DFT results

| Compound | Case | Functional | Wiberg bond order (WBO) of the silicon–hydrogen bond to the leaving group | Intrinsic atomic orbital partial charge on the central silicon atom [e] | IAO charge q(H) of the leaving atom [e] | Wiberg bond order of the new Si–O bond |
|---|---|---|---|---|---|---|
| first intermediate in the aqueous cleavage of the Si-H bond of SiH(NH2)2-H (a cluster model of hydrogen-rich nitride or polysilazane) by OH⁻ | 3 further explicit waters, etchant at 1 mol/L, associative path; at this point: adduct | ωB97M-V/SMD//B3LYP-D4 | 0.75 | 1.26 | -0.34 | 0.46 |